Nb4InC2O (P-6m2)
functional: HSE
theoretical band-gap energy: 0.00 eV

SnSi5C6 (C222)
functional: HSE
theoretical band-gap energy: 2.26 eV

Y3AlN (Pm-3m), (111) in-plane biaxial strain of -1.6%
functional: BLYP
theoretical band-gap energy: 0.00 eV

ordered In0.25Ga0.75P (Pmm2)
functional: HSE
theoretical band-gap energy: 2.17 eV

Al4NP2As (Pmm2), +1% uniaxial strain along [001], other dimensions held
functional: HISS+SOC
theoretical band-gap energy: 1.81 eV

Ag2GeSTe2 (P3m1)
functional: M06-SX
theoretical band-gap energy: 0.00 eV

Cs2KNaOI2 (Immm), (001) in-plane biaxial strain of +1.2%
functional: B3LYP+SOC
theoretical band-gap energy: 3.09 eV

wurtzite AlAs (P63mc)
functional: HSE
remark: doubtful: the k-points may have missed a band edge, or a crossing of bands
theoretical band-gap energy: 2.44 eV
experiment: AlAs (zinc blende, F-43m): band gap 2.15 eV (300 K, indirect)

α-Bi2SeO5, under biaxial strain of +1.6% in the (100) plane, other dimensions fixed
functional: LDA
theoretical band-gap energy: 2.68 eV

BaCdCu2P2 (P-3m1)
functional: r²SCAN+SOC
theoretical band-gap energy: 0.00 eV

Cd2Sn2P3Sb (C2), (010) in-plane biaxial strain of +4.5%
functional: mBJ
theoretical band-gap energy: 0.42 eV

Nb2VMn (Fm-3m)
functional: HSEsol
theoretical band-gap energy: 0.00 eV

ordered Ba0.5Sr0.5Te (R3m)
functional: SCAN
theoretical band-gap energy: 2.06 eV

La2Te2S (R-3m)
functional: DSH
theoretical band-gap energy: 1.84 eV

Mg2CoZn2Hg (C2/m)
functional: r²SCAN+rVV10
theoretical band-gap energy: 0.00 eV

TaRu5Si4 (P4/mmm)
functional: PBEsol+DMFT
theoretical band-gap energy: 0.00 eV

Li2HgSnSeTe3 (Cm), +1.6% [010] uniaxial strain
functional: GW (G0W0 from r²SCAN)
theoretical band-gap energy: 1.43 eV

orthorhombic cesium lead bromide (Pnma)
functional: HISS
theoretical band-gap energy: 3.98 eV

MgCdHgTe3 (Cm)
functional: HSEsol
theoretical band-gap energy: 1.38 eV

Ga7P3As3Sb (R3m), uniaxial strain ∥ [0001]: +2.4%, transverse dimensions constant
functional: HSE
theoretical band-gap energy: 0.34 eV

InAl6N7 (R3m)
functional: HSE
theoretical band-gap energy: 2.53 eV

HfPdCuSn (F-43m)
functional: HSE
theoretical band-gap energy: 0.00 eV

KRhSe2 (R-3m)
functional: evGW0@r²SCAN
theoretical band-gap energy: 1.53 eV

InGaSc2N4 (R3m), lattice parameters set to InGaAl2N4 values
functional: MS0
theoretical band-gap energy: 1.93 eV

NbW3 (Fm-3m)
functional: PBEsol+DMFT
theoretical band-gap energy: 0.00 eV

SrTaNO2 (P4mm)
functional: HSE
remark: doubtful: two programs disagree under PBEsol
theoretical band-gap energy: 2.64 eV
experiment: SrTaNO2 (I4/mcm): band gap 2.1 eV

NaAuO2 (sodium aurate) (C2/m)
functional: B1WC
theoretical band-gap energy: 2.76 eV

SrCa2AuN (P4/mmm)
functional: MN12-L
theoretical band-gap energy: 0.00 eV

Be2CdZnS4 (P3m1)
functional: HSE
theoretical band-gap energy: 2.99 eV

Sn7Se2Te5 (C2/m)
functional: LDA
theoretical band-gap energy: 0.00 eV

Zr2SnPtSe8 (P3m1)
functional: HSE12
theoretical band-gap energy: 0.72 eV

Te2Se (P63mc), +3% uniaxial strain along [1-100], other dimensions held
functional: GW (G0W0 from r²SCAN)
theoretical band-gap energy: 0.55 eV